Calculated properties

CsRbPbCl4 (I4mm); r2SCAN+rVV10; calculated minimum vertical band gap in the presence of SOC 2.03 eV
ordered Cs0.5K0.5LiTe (P4mm); r2SCAN+rVV10; calculated minimum vertical band gap in the presence of SOC 2.51 eV
SrLuIO6 (P-31c); DFT (r2SCAN); calculated minimum vertical band gap in the presence of SOC 3.30 eV
Ti2FePtSb2 (I-42d); DFT (r2SCAN); calculated minimum vertical band gap in the presence of SOC 1.00 eV